Calculations on an ordered monolayer of the alcohol C12H26O (R-OH → RO* + ½ H2, R = dodecyl) on bare Pt(111) surface (2-molecule cell, 4.28 molecules/nm²) with rev-vdW-DF2 (remark: this kind of calculation missed its lab check) yield a height of the monolayer's topmost atom above that of the uncoated surface, excluding hydrogen atoms of 13.3 Å.

With rev-vdW-DF2, we obtain for an ordered monolayer of the carboxylic acid C8H8O2 (R-COOH → RCOO* + ½ H2, R = benzyl) on bare Au(111) (4.58 molecules per nm², 2 per cell) (remark: this kind of calculation missed its lab check; without the herringbone reconstruction) a height of the monolayer's topmost atom above that of the uncoated surface, excluding hydrogen atoms of 7.5 Å.

With rev-vdW-DF2, we obtain for an ordered monolayer of the silanetriol C18H40O3Si (O-H* + R-Si(OH)3 → O-Si(OH)2R* + H2O, R = octadecyl) on Si(111), with one OH on each top Si atom (2-molecule cell, 3.91 molecules/nm²) (remark: this kind of calculation missed its lab check; the silanes aren't cross-linked) a height of the monolayer's topmost atom above that of the uncoated surface, excluding hydrogen atoms of 18.1 Å.

Calculations on an ordered monolayer of the thiol C12H10S (R-SH → RS* + ½ H2, R = biphenyl-4-yl) on bare Ir(111) surface (2-molecule cell, 5.24 molecules/nm²) with rev-vdW-DF2 (remark: this kind of calculation missed its lab check) yield a height of the monolayer's topmost atom above that of the uncoated surface, excluding hydrogen atoms of 10.5 Å.

With rev-vdW-DF2, we obtain for an ordered monolayer of the thiol C12H26S (R-SH → RS* + H*, R = dodecyl, H* on a surface anion) on clean α-Al2O3(1-102) surface (2-molecule cell, 2.74 molecules/nm²) (remark: this kind of calculation missed its lab check) a height of the monolayer's topmost atom above that of the uncoated surface, excluding hydrogen atoms of 9.7 Å.

Calculations on an ordered monolayer of the thiol C11H25NS (R-SH → RS* + ½ H2, R = 11-aminoundecyl) on bare Ag(111) surface (2-molecule cell, 3.97 molecules/nm²) with rev-vdW-DF2 (remark: this kind of calculation missed its lab check; without the metal adatoms that real thiolates bind) yield a height of the monolayer's topmost atom above that of the uncoated surface, excluding hydrogen atoms of 12.3 Å.

With rev-vdW-DF2, we obtain for an ordered monolayer of the carboxylic acid C13H26O2 (R-COOH → RCOO* + ½ H2, R = dodecyl) on clean ZrN(100) surface (1-molecule cell, 4.77 molecules/nm²) (remark: this kind of calculation missed its lab check) a height of the monolayer's topmost atom above that of the uncoated surface, excluding hydrogen atoms of 16.1 Å.

With rev-vdW-DF2, we obtain for an ordered monolayer of the thiol C12H10S (R-SH → RS* + ½ H2, R = biphenyl-4-yl) on bare Co(0001) surface (1-molecule cell, 3.17 molecules/nm²) (remark: this kind of calculation missed its lab check) a height of the monolayer's topmost atom above that of the uncoated surface, excluding hydrogen atoms of 7.7 Å.

Calculations on an ordered monolayer of the aminosilane C14H16F17NSi (O-H* + R-SiMe2(NMe2) → O-SiMe2R* + HNMe2, R = 1H,1H,2H,2H-perfluorodecyl) on hydroxylated monoclinic HfO2(001) with 7.6 bridging OH per nm² (2-molecule cell, 2.53 molecules/nm²) with rev-vdW-DF2 (remark: this kind of calculation missed its lab check) yield a height of the monolayer's topmost atom above that of the uncoated surface, excluding hydrogen atoms of 12.3 Å.

Calculations on an ordered monolayer of the thiol C18H38S (R-SH → RS* + ½ H2, R = octadecyl) on bare Ti(0001) surface (2-molecule cell, 5.39 molecules/nm²) with rev-vdW-DF2 (remark: this kind of calculation missed its lab check; r2SCAN+rVV10's magnetism here may be an artefact; without spin, though the layer may be magnetic) yield a height of the monolayer's topmost atom above that of the uncoated surface, excluding hydrogen atoms of 22.2 Å.

Calculations on an ordered monolayer of the carboxylic acid C13H23F3O2 (R-COOH → RCOO* + ½ H2, R = 12,12,12-trifluorododecyl) on bare Ta(110) surface (2-molecule cell, 3.72 molecules/nm²) with rev-vdW-DF2 (remark: this kind of calculation missed its lab check; a carboxylate has bent over, and binds through its carbon too) yield a height of the monolayer's topmost atom above that of the uncoated surface, excluding hydrogen atoms of 13.3 Å.

Calculations on an ordered monolayer of the aminosilane C6H17NSi (O-H* + R-SiMe2(NMe2) → O-SiMe2R* + HNMe2, R = ethyl) on hexagonal 4H-SiC(0001) with one OH per top-layer Si (1-molecule cell, 2.04 molecules/nm²) with rev-vdW-DF2 (remark: this kind of calculation missed its lab check; on the hexagonally stacked one of this polytype's two terraces) yield a height of the monolayer's topmost atom above that of the uncoated surface, excluding hydrogen atoms of 4.0 Å.

Calculations on an ordered monolayer of the amine C18H39N (R-NH2 → RNH2*, R = octadecyl) on clean β-Mo2N(001) slab (1-molecule cell, 5.54 molecules/nm²) with rev-vdW-DF2 (remark: this kind of calculation missed its lab check; r2SCAN+rVV10's magnetism here may be an artefact) yield a height of the monolayer's topmost atom above that of the uncoated surface, excluding hydrogen atoms of 23.3 Å.

With rev-vdW-DF2, we obtain for an ordered monolayer of the sulfonic acid C6H6O3S (R-SO3H → RSO3* + H*, R = phenyl, H* on a surface anion) on clean wurtzite ZnO(10-10) slab (2-molecule cell, 2.39 molecules/nm²) (remark: this kind of calculation missed its lab check) a height of the monolayer's topmost atom above that of the uncoated surface, excluding hydrogen atoms of 5.2 Å.

Calculations on an ordered monolayer of the amine C12H27N (R-NH2 → RNH2*, R = dodecyl) on bare Ru(10-10) surface (2-molecule cell, 3.49 molecules/nm²) with rev-vdW-DF2 (remark: this kind of calculation missed its lab check) yield a height of the monolayer's topmost atom above that of the uncoated surface, excluding hydrogen atoms of 11.2 Å.

With rev-vdW-DF2, we obtain for an ordered monolayer of the sulfonic acid C6H6O3S (R-SO3H → RSO3* + H*, R = phenyl, H* on a surface anion) on bare MgO(100) (4.55 molecules per nm², 2 per cell) (remark: this kind of calculation missed its lab check) a height of the monolayer's topmost atom above that of the uncoated surface, excluding hydrogen atoms of 7.0 Å.

With rev-vdW-DF2, we obtain for an ordered monolayer of the phosphonic acid C12H11O3P (R-PO(OH)2 → RPO3H* + ½ H2, R = biphenyl-4-yl) on bare Rh(111) surface (1-molecule cell, 3.22 molecules/nm²) (remark: this kind of calculation missed its lab check) a height of the monolayer's topmost atom above that of the uncoated surface, excluding hydrogen atoms of 9.8 Å.

With rev-vdW-DF2, we obtain for an ordered monolayer of the carboxylic acid C7H6O2 (R-COOH → RCOO* + ½ H2, R = phenyl) on bare CoSi2(111), ending in a Si-Co-Si trilayer (2-molecule cell, 3.28 molecules/nm²) (remark: this kind of calculation missed its lab check) a height of the monolayer's topmost atom above that of the uncoated surface, excluding hydrogen atoms of 6.4 Å.

With rev-vdW-DF2, we obtain for an ordered monolayer of the alcohol C10H5F17O (R-OH → RO* + ½ H2, R = 1H,1H,2H,2H-perfluorodecyl) on bare Mo(110) (2.86 molecules per nm², 1 per cell) (remark: this kind of calculation missed its lab check) a height of the monolayer's topmost atom above that of the uncoated surface, excluding hydrogen atoms of 11.8 Å.

Calculations on an ordered monolayer of the alcohol C12H26O (R-OH → RO* + ½ H2, R = dodecyl) on clean NiAl(110) surface (1-molecule cell, 4.33 molecules/nm²) with rev-vdW-DF2 (remark: this kind of calculation missed its lab check) yield a height of the monolayer's topmost atom above that of the uncoated surface, excluding hydrogen atoms of 13.1 Å.

With rev-vdW-DF2, we obtain for an ordered monolayer of the thiol C8H18S (R-SH → RS* + H*, R = octyl, H* on a surface anion) on bare β-Ga2O3(010) (2.91 molecules per nm², 2 per cell) (remark: this kind of calculation missed its lab check) a height of the monolayer's topmost atom above that of the uncoated surface, excluding hydrogen atoms of 7.4 Å.

With rev-vdW-DF2, we obtain for an ordered monolayer of the phosphonic acid C12H27O3P (R-PO(OH)2 → RPO3H* + ½ H2, R = dodecyl) on bare (0001) surface of θ-TaN ending in an Ta layer (1-molecule cell, 4.48 molecules/nm²) (remark: this kind of calculation missed its lab check) a height of the monolayer's topmost atom above that of the uncoated surface, excluding hydrogen atoms of 15.1 Å.

With rev-vdW-DF2, we obtain for an ordered monolayer of the sulfonic acid C12H26O3S (R-SO3H → RSO3* + H*, R = dodecyl, H* on a surface anion) on bare m-ZrO2(001) surface (1-molecule cell, 3.73 molecules/nm²) (remark: this kind of calculation missed its lab check) a height of the monolayer's topmost atom above that of the uncoated surface, excluding hydrogen atoms of 12.1 Å.

With rev-vdW-DF2, we obtain for an ordered monolayer of the carboxylic acid C13H26O2 (R-COOH → RCOO* + H*, R = dodecyl, H* on a surface anion) on bare RuO2(110) (2.55 molecules per nm², 1 per cell) (remark: this kind of calculation missed its lab check; r2SCAN+rVV10's magnetism here may be an artefact; without spin, though the layer may be magnetic) a height of the monolayer's topmost atom above that of the uncoated surface, excluding hydrogen atoms of 8.7 Å.

With rev-vdW-DF2, we obtain for an ordered monolayer of the alkene C8H7F9 (Ge-H* + R-CH=CH2 → Ge-CH2CH2R*, R = 1H,1H,2H,2H-perfluorohexyl) on Ge(100)-(2×1), with one H on each dimer atom (3.13 molecules per nm², 2 per cell) (remark: this kind of calculation missed its lab check) a height of the monolayer's topmost atom above that of the uncoated surface, excluding hydrogen atoms of 9.1 Å.

Calculations on an ordered monolayer of the thiol C6HF5S (R-SH → RS* + ½ H2, R = pentafluorophenyl) on bare Al(111) (2.9 molecules per nm², 1 per cell) with rev-vdW-DF2 (remark: this kind of calculation missed its lab check) yield a height of the monolayer's topmost atom above that of the uncoated surface, excluding hydrogen atoms of 6.2 Å.

With rev-vdW-DF2, we obtain for an ordered monolayer of C6H6O (R-OH → RO* + H*, R = phenyl, H* on a surface anion) on clean GaN(10-10) surface (2-molecule cell, 2.43 molecules/nm²) (remark: this kind of calculation missed its lab check) a height of the monolayer's topmost atom above that of the uncoated surface, excluding hydrogen atoms of 3.6 Å.

Calculations on an ordered monolayer of the phosphonic acid C8H19O3P (R-PO(OH)2 → RPO3H* + H*, R = octyl, H* on a surface anion) on bare tetragonal SrTiO3(001), TiO2-ended (2-molecule cell, 2.2 molecules/nm²) with rev-vdW-DF2 (remark: this kind of calculation missed its lab check) yield a height of the monolayer's topmost atom above that of the uncoated surface, excluding hydrogen atoms of 9.0 Å.

With rev-vdW-DF2, we obtain for an ordered monolayer of the phosphonic acid C12H11O3P (R-PO(OH)2 → RPO3H* + H*, R = biphenyl-4-yl, H* on a surface anion) on clean AlN(10-10) surface (1-molecule cell, 3.24 molecules/nm²) (remark: this kind of calculation missed its lab check; protons moved, so the layer isn't quite the equation's product) a height of the monolayer's topmost atom above that of the uncoated surface, excluding hydrogen atoms of 9.1 Å.

With rev-vdW-DF2, we obtain for an ordered monolayer of the phosphonic acid C12H24F3O3P (R-PO(OH)2 → RPO3H* + ½ H2, R = 12,12,12-trifluorododecyl) on bare Cu(100) surface (1-molecule cell, 3.94 molecules/nm²) (remark: this kind of calculation missed its lab check) a height of the monolayer's topmost atom above that of the uncoated surface, excluding hydrogen atoms of 14.9 Å.

With rev-vdW-DF2, we obtain for an ordered monolayer of the sulfonic acid C8H18O3S (R-SO3H → RSO3* + H*, R = octyl, H* on a surface anion) on unpassivated (0001) face of hexagonal La2O3 (2-molecule cell, 3.74 molecules/nm²) (remark: this kind of calculation missed its lab check; includes a rearrangement of the surface) a height of the monolayer's topmost atom above that of the uncoated surface, excluding hydrogen atoms of 9.5 Å.